Q: What does r²SCAN give for a pair made of zinc on the gallium site and a tin-on-indium substitution in monoclinic InGaZnO4 in P2/m (Ga and Zn ordered in rows, charge 0, on the In site with 6 O at 2.17 to 2.23 Å)?
A: The O Bader charge (one atom, 1.0 Å from the defect center) is -1.29 e, the Zn Bader charge (one atom, 1.8 Å from the defect center) is 1.33 e, the O Bader charge (one atom, 2.2 Å from the defect center) is -1.29 e, the O Bader charge (mean of 2 atoms, 2.5 Å from defect centre) is -1.29 e, the O Bader charge (mean of 2 atoms, 3.0 Å from defect centre) is -1.29 e and the O Bader charge (mean of 2 atoms, 3.1 Å from defect centre) is -1.29 e.